First-principles data

Q: What does PBEsol give for Ge2SiN4 [R3m, rhombohedral] (remark: doubtful: it includes the strain energy of another functional's geometry)?
A: The E_form is -0.41 eV per atom.

Task: estimate the PBE result for CuGaCr4S8 [F-43m, cubic] (uniaxial strain ∥ [111]: +2%).
Answer: net magnetic moment μ 0.85 μB per atom

Q: What does PET-OMat-S (machine-learned potential) give for MnLi2Sn [Fm-3m]?
A: The frequency of the lowest Γ-point optical mode (negative values denote imaginary frequencies) is 102.4 1/cm.

Task: estimate the PBEsol result for B1 CrN (remark: not the ground state).
Answer: net magnetic moment μ 0.97 μB per atom